DFT results

Nb4AlSnC2 (space group P-6m2), Si substituting for C, 1 in 8 by BEEF-vdW → substitution energy 2.74 eV